| crystal | case | functional | remark | result |
|---|---|---|---|---|
| SiO$_{2}$ on (001) silicon | Si atom (bonded to 1 S at 2.05 Å and 3 Si at 2.30 to 2.41 Å; bonded to the added S; 0.7 Å into the Si from the interface) at a Si dangling bond (backed by three Si, a model of the Pb1 centre) with added S (charge -1; at the interface) in a stack | HSE06 ΔSCF | atoms' shifts narrowly missed their lab check; one small model of the interface; the frozen core made Si's shifts 12% too large in test molecules | silicon 2p core-electron binding energy relative to its average inside the Si with the defect absent -0.48 eV |
| nitrogen-containing SiO$_{2}$ on the ±(0001) surfaces of 4H-SiC | Si atom (bonded to 4 O at 1.59 to 1.68 Å; 2.5 Å from the defect's centre; 3.0 Å into the amorphous SiO2 from the interface at the C face (000-1) of 4H-SiC) at an O vacancy (charge +2; 5.4 Å into the amorphous SiO2 from the interface at the C face (000-1) of 4H-SiC) in a stack | HSE06 ΔSCF | atoms' shifts narrowly missed their lab check; one small model of the interface; not converged with the cell's size; the frozen core made Si's shifts 12% too large in test molecules; includes this model's interface dipole | Si 2p binding energy shift with respect to the average in the interior of defect-free 4H-SiC 2.83 eV |